{"formula": "4H-silicon carbide", "case": "carbon-on-silicon antisite paired with gallium at the silicon position, 4H polytype, charge 0, spin 1/2, on the hexagonal site of Si and the quasi-cubic site of Si, about Cs symmetry, nucleus: C with 1 C at 1.68 Å and 3 Si at 1.93 Å, 2.59 Å from the atom with the most spin", "xc": "r2SCAN on HSE06 geometries", "remark": "in a test radical the isotropic part was over 25% off the all-electron value", "¹³C Fermi contact term a [MHz]": 25.3, "b(¹³C) (where A∥ = a + 2b) [MHz]": 5.21}
{"formula": "m-zirconium dioxide", "case": "silver at the zirconium position, charge +2, spin 1/2, about C1 symmetry, nucleus: O with 3 Zr at 2.07 to 2.13 Å, 2.67 Å from the atom with the most spin", "xc": "DD-PBE0 on HSE06 geometries", "remark": "a lower, rearranged state exists; the sign means little, as η is near 1", "C_Q(¹⁷O) [MHz]": -0.64}